{"compound": "H3PO4-induced scission of the Si–O linkage of Si(OH)3-OH in the aqueous phase", "system": "with 6 extra explicit water molecules and 1 M etchant, via an associative route", "method": "ωB97M-V/SMD//B3LYP-D4", "remark": "this method missed its lab check", "ΔE_elec of the product complex vs. separated reactants [kJ mol⁻¹]": -50.2}
{"compound": "LiF(100) surface", "system": "ligand transfer F* + CH3COCl → Cl* + CH3COF, which hands Cl to a top Li atom (originally bonded to 5 F), lateral cell area of 1.18 nm²", "method": "r²SCAN+rVV10", "zero-point correction to the adsorption energy before reaction [eV]": 0.02, "zero-point correction to ΔEr, non-interacting reactants to non-interacting products [eV]": 0.02}
{"compound": "capacitor at V = 0 (film: wurtzite Al0.67Sc0.33N (0001), both electrodes: TiN (111) with Ti termination)", "system": "8 cation planes thick, ordered alloy with zigzag chains of the rarer cation, rock-salt TiN strained to fit the film, abrupt single-domain model, polarized from bottom to top, with one added N atom in the layer of cation plane 4 from the bottom, one per 55 Å², neutral cell, planes counted from the interface that the polarization points away from", "method": "r²SCAN+rVV10", "remark": "not checked against measurements; the electrode is strained by up to 5.6%", "out-of-plane polar off-centering of cations relative to anions in cation plane 7 [Å]": 0.48, "out-of-plane polar off-centering of cations relative to anions in cation plane 8 [Å]": 0.51}
{"compound": "iridium", "space_group": "Fm-3m, No. 225", "system": "randomly placed Sn atoms on Ir sites, 2.9 defects per 100 lattice sites", "method": "LDA on PBEsol geometries", "electronic density of states at the Fermi energy, N(EF) [states/(eV atom)]": 0.88}
{"compound": "amorphous SiO2 with a surface OH concentration of 4.1 × 10¹⁴ cm⁻²", "system": "etch step (*O)Si(OH)3 + H2O(g) + NH3(g) → *OH + NH3(g) + Si(OH)4(g) (H2O breaking the last Si-O back bond, with NH3 as the proton's relay; once the site has reacted with 2 H2O), at the Si atom initially coordinated to four O atoms at 1.60, 1.61, 1.63 and 1.64 Å, breaking the 1.63 Å bond, 1.45 nm² supercell", "method": "transition-state theory on HSE06-D3(BJ)//r²SCAN+rVV10 with a CCSD(T) cluster correction", "remark": "r2SCAN+rVV10 missed its lab check on barriers; a higher saddle may lie on the way; one patch of a glass that a learned potential made; one site of one small amorphous model; the products lie above the transition state; the reference surface relaxed to a lower form; the surface is metastable, as it has a lower form", "log10(k/s⁻¹) for barrier crossing from the adsorbed state at 25 °C": -11.3, "log10(k/s⁻¹) for barrier crossing from the adsorbed state at 250 °C": -1.3, "log10(k/s⁻¹) for barrier crossing from the adsorbed state at 600 °C": 4.1}
{"compound": "the gas-phase ligand exchange VCl4 + Si2H6 → VHCl3 + SiH3SiH2Cl", "method": "transition-state theory with Eckart tunneling on r²SCAN-D4//ωB97X-D3(BJ)", "remark": "not checked against measurements", "log10 k at 100 °C (high-pressure limit, k in cm³ molecule⁻¹ s⁻¹)": -28.3, "log10 k at 200 °C (high-pressure limit, k in cm³ molecule⁻¹ s⁻¹)": -25.2, "log10 k at 300 °C (high-pressure limit, k in cm³ molecule⁻¹ s⁻¹)": -23.2, "log10 k at 400 °C (high-pressure limit, k in cm³ molecule⁻¹ s⁻¹)": -21.8}
{"compound": "monoclinic zirconium dioxide", "space_group": "P2_1/c, No. 14", "system": "Cl–O complex (Cl_O–O_i), charge +1, at a 3-fold site of O, C1 symmetry, local vibrational mode: the only one, mainly a stretch of O-O", "method": "PBEsol at r²SCAN's lattice", "remark": "its lab check passed, but had no case like this", "vibrational frequency in the harmonic approximation [cm^-1]": 881}
{"compound": "diamond cubic silicon", "system": "Sb–Te complex (Sb_Si–Te_Si), charge 0, spin 1/2, about C3v symmetry, nucleus: Si with 4 Si at 2.35 to 2.36 Å, 5.72 Å from the atom with the most spin, mean of 6 alike", "method": "HSE", "remark": "the cell is far too small for this state", "net spin within the atom's Voronoi cell [electrons]": 0.006, "s-orbital spin population in the atom's PAW sphere [electrons]": 0.002, "spin-up minus spin-down p occupation in the atom's PAW sphere [electrons]": 0.001}
{"compound": "missing O atom with S added, near the boundary of amorphous La2O3 on amorphous SiO2", "system": "at a depth of 1.8 Å in amorphous La2O3 from interface 1", "method": "r²SCAN", "remark": "one site in one model; a metastable level in HSE06; the glass itself may hold the carrier; the defect moves or rebonds away from this site; includes a wider rearrangement of the stack; its depth differs with its charge; the same calculation in HSE06 missed its lab check", "E(+1/0) − EV, with EV of amorphous La2O3 [eV]": 0.76}
{"compound": "amorphous indium gallium zinc oxide with an atomic ratio of In:Ga:Zn = 1:3:2", "system": "Ga atom (bonded to 4 O; 3.88 Å from the defect) at interstitial H (charge +1; as a hydroxyl; nearest metals Ga at 2.3 Å, Ga at 2.4 Å, Zn at 2.5 Å, Zn at 2.9 Å and Ga at 3.1 Å)", "method": "r²SCAN", "remark": "not checked against measurements; a learned potential made the glass; includes a lasting rearrangement of the glass; without the cell's charged background, about 0.2 eV higher per unit of positive charge; with the core hole its sign may differ", "Ga 1s binding energy shift in the initial-state approximation, relative to the Ga mean in the pristine film [eV]": -0.11, "initial-state ΔBE(Ga 1s) vs. the same atom without the defect [eV]": -0.02}
{"compound": "Al(CH3)2ClF* dissociation to Al(CH3)2F* + Cl* on the RuAl(110) surface exposing both Al and Ru", "method": "harmonic transition-state theory on rev-vdW-DF2", "remark": "this method missed its lab check on barriers; an adsorbate has partly split", "decadic logarithm of the forward rate coefficient in s⁻¹ at 200 °C": 12.1, "decadic logarithm of the forward rate coefficient in s⁻¹ at 300 °C": 12.2, "decadic logarithm of the forward rate coefficient in s⁻¹ at 400 °C": 12.2}
{"compound": "amorphous indium zinc oxide with an atomic In:Zn ratio of 2:1", "system": "O atom (neighbours Zn at 2.05 Å (which has 5 O), In at 2.09 Å (6 O), Zn at 2.10 Å (5 O), In at 2.13 Å (6 O)), undefected host, quenched structure no. 1, broadening width 1 eV, energies corrected to reproduce the experimental peak in ZnO", "method": "r²SCAN with a full core hole", "remark": "such values missed their lab check; a learned potential made the glass", "X-ray absorption onset E_onset at the O K edge (0.25 Mb criterion) [eV]": 531.70, "centre of gravity of the oxygen K-edge X-ray absorption spectrum over 528–548 eV [eV]": 538.35, "energy position of peak 1 of 3 in the O K-edge X-ray absorption near-edge structure [eV]": 533.5, "O K-edge photoabsorption peak location (no. 2 of 3) [eV]": 535.6, "energy position of peak 3 of 3 in the O K-edge absorption spectrum [eV]": 539.8}
{"compound": "the reaction (CH3)3CNH2* → CH3C(CH2)(CH3)NH2* + H* on Ru(0001) precovered with 1.9 (Cp) per nm²", "system": "1.59 nm² cell", "method": "harmonic transition-state theory on RPBE//rev-vdW-DF2", "remark": "any barrier to entering the layer is left out; may be too fast, as any rise to the separated fragments isn't counted", "log10 γ (reaction probability per gas-phase collision with the surface, no blocking by the layer, 300 °C)": -14.6}
{"compound": "Mo on Si sites at the (211) twin boundary in C11b WSi2", "system": "solute swapped for a Si atom 1.9 Å from the plane of the boundary, one per 0.85 nm² of boundary area", "method": "r²SCAN", "remark": "not checked against measurements", "solute segregation energy, referenced to a substitutional site in bulk WSi2 (negative values favour segregation) [eV]": -1.55}
{"compound": "Ga_As substitutional defect near the HfO2/GaAs(110) interface", "system": "GaAs side of interface 1 (upper (110) face, against HfO2), 7.3 Å deep, coordinated by 4 Ga", "method": "HSE", "remark": "one site in one model; one charge is only metastable; this method missed its lab check", "thermodynamic charge-state transition energy (+2/+1) from the valence band top of GaAs [eV]": -0.37, "EC − Et (+2/+1, GaAs) [eV]": 1.62, "E(+2/+1) − EV, with EV of amorphous HfO2 [eV]": 3.03, "thermodynamic transition level (+2/+1), energy below the conduction band minimum of amorphous HfO2 [eV]": 2.52}
{"compound": "C_O near the a-HfO2/a-InGaZnO4 interface", "system": "at a depth of 3.1 Å in amorphous InGaZnO4 from interface 1", "method": "HSE", "remark": "one site in one model; one charge is only metastable; includes a wider rearrangement of the stack; its depth differs with its charge; this method missed its lab check", "E(+2/+1) − EV, with EV of amorphous InGaZnO4 [eV]": 5.44}